Calculated properties

HISS predicts that FrAgF5 [C2/m] (+2% biaxial strain in the (010) plane, other dimensions held) has a theoretical E_g of 0.0 eV.
TPSSh gives CsNbO₃ [P4mm, No. 99] a theoretical E_g of 2.5 eV.
hybrid DFT (HSE06) predicts that ordered Sc₀.₅Al₀.₅N [P4/mmm, No. 123] (+3.6% biaxial strain parallel to (001), zero out-of-plane strain) has a theoretical E_g of 1.9 eV.
PBE0@PBE predicts that Zn3S2Se [P3m1] (+3% biaxial strain in the (0001) plane, other dimensions held) has a theoretical E_g of 3.2 eV.